Calculated properties

DFT-r2SCAN run on Zr₃Ir₂PdZnAl₂ [Amm2, #38] finished: absorption of a small sphere in water (400 to 700 nm) = 13 μm²/μm³, absorption of a small sphere in water (700 to 1350 nm) = 5.1 μm²/μm³
DFT-r2SCAN run on SrIrPdAl₂ [P4/nmm, #129] finished: absorption of a small sphere in water (400 to 700 nm) = 21 μm²/μm³, absorption of a small sphere in water (700 to 1350 nm) = 5.5 μm²/μm³
DFT-r2SCAN run on Sc4C2Bi [R-3m] finished: absorption of a small sphere in water (400 to 700 nm) = 18 μm²/μm³, absorption of a small sphere in water (700 to 1350 nm) = 7.2 μm²/μm³
DFT-r2SCAN run on Sc₄Rh₂ZnGa [R3̄m, #166] finished: absorption of a small sphere in water (400 to 700 nm) = 18 μm²/μm³, absorption of a small sphere in water (700 to 1350 nm) = 9.5 μm²/μm³
DFT-r2SCAN run on LaMg4Ag5 [P4/mmm] finished: absorption of a small sphere in water (400 to 700 nm) = 16 μm²/μm³, absorption of a small sphere in water (700 to 1350 nm) = 3.2 μm²/μm³
DFT-r2SCAN run on Mg₂Ir₅SnB₂ [P4/mbm, #127] finished: absorption of a small sphere in water (400 to 700 nm) = 14 μm²/μm³, absorption of a small sphere in water (700 to 1350 nm) = 6.9 μm²/μm³
r2SCAN+U run on Mn₂Rh₂O₇ [Fd3̄m, #227] finished: absorption of a small sphere in water (400 to 700 nm) = 19 μm²/μm³, absorption of a small sphere in water (700 to 1350 nm) = 15 μm²/μm³
r2SCAN+rVV10 run on BaAl [P63/mmc] finished: absorption of a small sphere in water (400 to 700 nm) = 28 μm²/μm³, absorption of a small sphere in water (700 to 1350 nm) = 8.8 μm²/μm³
DFT-r2SCAN run on Ti₄InC₂As [P6̄m2, #187] finished: absorption of a small sphere in water (400 to 700 nm) = 14 μm²/μm³, absorption of a small sphere in water (700 to 1350 nm) = 5.9 μm²/μm³
DFT-r2SCAN run on Ba₂MgPd₄Sn₃ [P4̄m2, #115] finished: absorption of a small sphere in water (400 to 700 nm) = 32 μm²/μm³, absorption of a small sphere in water (700 to 1350 nm) = 6.7 μm²/μm³
DFT-r2SCAN run on LuNi₄B [P6/mmm, #191] finished: absorption of a small sphere in water (400 to 700 nm) = 16 μm²/μm³, absorption of a small sphere in water (700 to 1350 nm) = 4.5 μm²/μm³
DFT-r2SCAN run on Cu3Ag2Al2 [C2/m] finished: absorption of a small sphere in water (400 to 700 nm) = 22 μm²/μm³, absorption of a small sphere in water (700 to 1350 nm) = 3.0 μm²/μm³
DFT-r2SCAN run on Y₃Mg₃Ag₂Au [P6̄2m, #189] finished: absorption of a small sphere in water (400 to 700 nm) = 26 μm²/μm³, absorption of a small sphere in water (700 to 1350 nm) = 5.6 μm²/μm³
DFT-r2SCAN run on W5NiIr6 [Immm] finished: absorption of a small sphere in water (400 to 700 nm) = 8.7 μm²/μm³, absorption of a small sphere in water (700 to 1350 nm) = 2.9 μm²/μm³
DFT-r2SCAN run on AgIn₄Ga [I4/mcm, #140] finished: absorption of a small sphere in water (400 to 700 nm) = 5.2 μm²/μm³, absorption of a small sphere in water (700 to 1350 nm) = 1.4 μm²/μm³
DFT-r2SCAN run on Ta8Rh [I4/mmm] finished: absorption of a small sphere in water (400 to 700 nm) = 14 μm²/μm³, absorption of a small sphere in water (700 to 1350 nm) = 3.8 μm²/μm³